Simulation summary

- hydroxylated monoclinic ZrO<sub>2</sub>(001) surface (7.5 bridging OH/nm²), Hf atom (in C7H11HfN; bonded to N and 5 C, and to 3 O of the surface) of the adsorbed product of the step O-H* + O-Hf(C5H5)(NMe2)2* → (O)2Hf(C5H5)(NMe2)* + HNMe2 (earlier: HfCp(NMe2)3 binds at O-H and loses NMe2 as HNMe2), at a coverage of 0.93/nm²: HSE06 ΔSCF on r2SCAN+rVV10 geometries (remark: not checked against measurements; the product may have lower forms; less sure for a transition metal in a compound) core-level shift (CLS) of Hf 4f7/2 referenced to Hf with 3 N and 5 C bonded neighbors in the isolated HfCp(NMe2)3 molecule 0.79 eV
- the gas-phase ligand exchange TiH2Cl2 + AlH3 → TiH3Cl + AlH2Cl: collision-limit rate theory on PW6B95-D3(BJ)//ωB97X-D3(BJ) (remark: not checked against measurements; no saddle was found, and the real rate may be far lower; the pair may be trapped as a complex) log10 of an upper bound on the high-pressure-limit rate coefficient in cm³ molecule⁻¹ s⁻¹ at 100 °C -15.4, log10 of an upper bound on the high-pressure-limit rate coefficient in cm³ molecule⁻¹ s⁻¹ at 200 °C -14.0, log10 of an upper bound on the high-pressure-limit rate coefficient in cm³ molecule⁻¹ s⁻¹ at 300 °C -13.0, log10 of an upper bound on the high-pressure-limit rate coefficient in cm³ molecule⁻¹ s⁻¹ at 400 °C -12.4
- Nb [Im-3m], Cr on Nb's site: RPBE on r2SCAN geometries (remark: not checked against measurements) dissolution energy of Cr, referenced to bulk Cr 0.50 eV
- the aqueous equilibrium [Sc(C2H5NO2)(OH)(H2O)4]²⁺ ⇌ [Sc(C2H4NO2)(OH)(H2O)4]⁺ + H⁺, ligand, in any protonation state: glycinate: PBE0-D3(BJ)/SMD//B3LYP-D4 with 12 explicit outer waters (remark: the same calculation in ωB97M-V/SMD missed its lab check; the method's mean absolute error on like measurements is 2.2 log units) −log₁₀ K<sub>a</sub> (T = 25 °C) 3.5
- zinc blende Si<sub>0.5</sub>Ge<sub>0.5</sub>, Nb<sub>Si</sub> defect, an ordered alloy, charge 0, spin 1/2, about D2d symmetry, nucleus: Nb with 4 Ge at 2.54 Å, part of the defect and with the most spin: HSE06 (remark: transition-metal guests' couplings missed their lab check; much of the isotropic part may be the PAW potential's error; the PAW potential put a test molecule's isotropic part far off; the orbital term is left out, and may be large) ⁹³Nb Fermi contact hyperfine coupling a<sub>iso</sub> -47.4 MHz
- loss of one H atom from adsorbed N<sub>2</sub>H<sub>4</sub> to the Ir(100) surface, leaving NH<sub>2</sub>NH* and H*: harmonic transition-state theory on r2SCAN+rVV10//rev-vdW-DF2 (remark: the same calculation in rev-vdW-DF2 missed its lab check on barriers) log10 of the forward rate constant in s⁻¹ at 200 °C 7.5, log10 of the forward rate constant in s⁻¹ at 300 °C 8.4, log10 of the forward rate constant in s⁻¹ at 400 °C 9.2, log10 of the reverse rate constant in s⁻¹ at 300 °C, per site at unit coverages 3.3, log10 of the reactive sticking coefficient at 300 °C 0.0
- MoO<sub>2</sub>F<sub>2</sub> adsorbed on the Mo(110) surface precovered with 10.7 × 10^14 O atoms/cm², 1.12 nm² of surface per periodic cell: rev-vdW-DF2 (remark: this method missed its lab check on clean surfaces; the layer rearranges into a higher form than its reference, and a lower one may exist; it may split as it lands; the layer has a lower arrangement that the search missed) adsorption energy penalty vs. the clean surface (positive = weaker binding) 1.54 eV
- α-cristobalite SiO<sub>2</sub>(101) surface with 4.9 single silanol groups per nm², band of the Si-O stretch of OH bonded to Si (mixed with the motion of the slab's own bonds; bend of OH bonded to Si; 2 modes per cell) at the reacting site before the step O-SiMe3* + GaMe3 → O-GaMe2* + SiMe4 (earlier: SiMe3(NMe2) binds at O-H and loses NMe2 as HNMe2), cell covering 1.6 square nanometres: rev-vdW-DF2 (remark: such values missed their lab check in r2SCAN+rVV10) mean harmonic wavenumber weighted by IR intensity 948 cm^-1
- non-crystalline In-Ga oxide of metal composition In:Ga = 1:5, In atom (with a share of the trapped electrons; neighbours O at 2.12, 2.14, 2.17 and 2.29 Å; nearest metal Ga at 2.66 Å; 1.8 Å from the defect) at an O vacancy (charge 0; the missing O was bonded to 1 In and 2 Ga; nearest metals Ga at 1.5 Å, In at 1.8 Å, Ga at 2.3 Å, Ga at 3.2 Å and Ga at 3.4 Å): r2SCAN (remark: such values missed their lab check, which had only other elements; a learned potential made the glass) ¹¹⁵In nuclear quadrupole coupling constant (C_Q) 374 MHz, η<sub>Q</sub> 0.44
- ScF<sub>3</sub>(100) slab at its fivefold-coordinated site, ligand transfer F* + AlCl(CH3)2 → Cl* + AlF(CH3)2, which hands Cl to a top Sc atom (originally bonded to 5 F; already with 1 Cl in place of as many F), simulation cell with a 1.62 nm² cross-section parallel to the surface: RPBE//r2SCAN+rVV10 (remark: not checked against measurements) ΔE of the deepest bound state found vs. the separated reactants -1.05 eV
- m-HfO<sub>2</sub>, V<sub>O</sub>-H<sub>i</sub> associate, O site with Hf coordination number 3 and average bond distance 2.08 Å, supercell moment 0 μB for charge +3, 1 μB for charge +2: DD-r2SCAN (remark: one charge is never the lowest (negative U); the pair isn't bound at some charges; such values missed their lab check) vertical PL energy, conduction band electron captured by the defect at q = +3 1.33 eV, E<sub>opt</sub> (vertical), electron photoionization to the conduction band from charge +2 3.94 eV
- hydroxylated anatase TiO2(001), with 4.7 terminal OH per nm², F atom (bonded to Hf, and to Ti of the surface; one of 3 alike) of intact adsorbed HfF4, coverage 0.78 per nm²: r2SCAN ΔSCF on r2SCAN+rVV10 geometries (remark: not checked against measurements; the real surface's full reconstruction is left out) F 1s core-level shift (CLS) from the line of F bound to Hf in gas-phase HfF<sub>4</sub> -2.20 eV, F 1s binding-energy shift excluding final-state relaxation, relative to F bound to Hf in gaseous HfF<sub>4</sub> -0.22 eV, electronic relaxation part of the fluorine 1s XPS shift, referenced to F attached to Hf in HfF<sub>4</sub> vapour -1.98 eV
- tantalum interstitial in amorphous Al<sub>2</sub>O<sub>3</sub>, averaged over the lowest-energy site in each cell: PBEsol on r2SCAN geometries (remark: not checked against measurements; a learned potential made the glass; this method may prefer other sites) E(+/2+) - E<sub>VBM</sub> 3.10 eV, E(0/+) - E<sub>VBM</sub> 3.24 eV
- the aqueous equilibrium [Sn(C6H4O2)(H2O)2] + C6H4O2²⁻ ⇌ [Sn(C6H4O2)2]²⁻ + 2 H2O, ligand, in any protonation state: catecholate: r2SCAN-D4/SMD//B3LYP-D4 with no outer waters (remark: the same calculation in ωB97M-V/SMD missed its lab check; the method's mean absolute error on like measurements is 10.1 log units) binding constant expressed as log10 K at 25 °C 20.7
- amorphous In-Ga oxide (In:Ga = 1:2), O atom (bonded to 2 In and 1 Ga at 1.83 to 2.12 Å), defect-free, quenched sample 4: r2SCAN (remark: such values missed their lab check; a learned potential made the glass) ¹⁷O quadrupole coupling constant (C_Q) 5.80 MHz, η<sub>Q</sub> 0.28
- H–Si(100)(2×1) with one Si–H bond per dimer atom, band of the Ru-C stretch of CH bonded to two C and Ru (mixed with the skeletal bend at CH bonded to two C and Ru; one mode per cell) at the reacting site after the step Si-H* + Ru(EtCp)(dmpd) → Si-Ru(EtCp)* + Hdmpd (dmpd = 2,4-dimethylpentadienyl), cell covering 1.2 square nanometres: PBEsol (remark: the product may have lower forms) average length of the stretching bonds 2.135 Å
- Ge vacancy near the SiO<sub>2</sub>/Si<sub>0.75</sub>Ge<sub>0.25</sub>(110) interface (Si<sub>0.75</sub>Ge<sub>0.25</sub> strained to Si), in the Si<sub>0.75</sub>Ge<sub>0.25</sub>, 2.9 Å away from interface 1, site bonded to 1 germanium and 3 silicon atoms: HSE06 (remark: one site in one model; the defect moves or rebonds away from this site) total spin magnetization in charge state +2 0.00 μ_B, shortest Si-Ge distance across the vacancy in charge state +2 2.46 Å
- RhAl [Pm-3m], interstitial P, under 1 bar each of PH3 and H2, if no compound forms: r2SCAN+rVV10 on rescaled r2SCAN geometries (remark: not checked against measurements; the small cell strains the interstitial, raising its energy) log10 of the phosphorus solubility (atoms per host atom) at 100 °C -76.6, log10 of the phosphorus solubility (atoms per host atom) at 400 °C -41.9, log10 of the phosphorus solubility (atoms per host atom) at 800 °C -25.7
- ligand-exchange pathway from WBr5 + AlI3 to WBr4I + AlBrI2 in the gas phase: r2SCAN-D4//ωB97X-D3(BJ) (remark: not checked against measurements; strong spin-orbit coupling is left out) enthalpy of reaction at 298 K -8.6 kJ mol⁻¹
- alpha-Al<sub>2</sub>O<sub>3</sub>, F<sub>O</sub>-F<sub>O</sub> associate, charge -1, spin 1/2, about C1 symmetry, nucleus: O with 3 Al at 1.82 to 1.89 Å, 2.45 Å from the atom with the most spin: DD-PBE0 on HSE06 geometries (remark: this charge is never the stable one) ¹⁷O A<sub>iso</sub> -78.0 MHz, ¹⁷O anisotropic HFCC A<sub>aniso</sub> (A∥ = A<sub>iso</sub> + 2A_aniso) -6.25 MHz, C<sub>Q</sub>(¹⁷O) 3.12 MHz, N↑ − N↓ in the atom's Voronoi cell 0.049 electrons
- GaN, H<sub>i</sub>-N<sub>i</sub> associate, spin magnetic moments of 1 and 0 μB in charge states +1 and 0, respectively: HSE06 + one-dimensional multiphonon theory (remark: other routes probably dominate; depends on where the coupling is taken; such values missed their lab check badly, and real capture can be far faster) direct non-radiative multiphonon capture cross-section for electrons at 300 K, defect initially in charge state +1 8.8e-17 cm², direct non-radiative multiphonon capture cross-section for electrons at 150 K, defect initially in charge state +1 8e-17 cm², direct non-radiative multiphonon capture cross-section for electrons at 450 K, defect initially in charge state +1 1.3e-16 cm², C<sub>n</sub> (300 K, direct multiphonon capture, defect charge q = +1 before capture) 2.3e-09 cm³/s, E<sub>a</sub> of the electron capture cross section around 300 K, defect initially in charge state +1 0.02 eV
- a-In–Ga–Zn–O with cation ratio In:Ga:Zn = 3:2:1, O atom (bonded to 2 In and 2 Ga; 3.08 Å from the defect) at an O vacancy holding one H (charge +1; as H on metal; the missing O was bonded to 1 In, 1 Ga and 1 Zn; nearest metals Ga at 1.8 Å, Zn at 1.9 Å, In at 2.3 Å, Ga at 3.2 Å and Ga at 3.5 Å): LAK on r2SCAN geometries (remark: such values missed their lab check; a learned potential made the glass) ¹⁷O quadrupole coupling constant (C_Q) 2.39 MHz
- gas-phase oxidative addition Pt(CH3)2(cod) + Cl2 → Pt(CH3)2(cod)Cl2, cod: 1,5-cyclooctadiene: ωB97X-D3(BJ) Pt partial charge in the first reactant (Hirshfeld scheme) 0.36 e, length of the reacting Cl–Cl bond in the second reactant 1.98 Å, Cl-Cl Mayer bond order (reacting bond, second reactant) 1.10, Hirshfeld stockholder charge on the Cl atom where the second reactant reacts 0 e
- amorphous Y2O3, one Ar atom, at one cell's lowest site, centred 1.41 Å from the nearest atom of the undisturbed glass, closest contact Ar to Y 2.78 Å: PBE0-D3(BJ) on r2SCAN+rVV10 geometries (remark: not checked against measurements; a learned potential made the glass; bonds of the glass change) binding energy of the dissolved species in the host (free gas as zero, negative if bound) 1.17 eV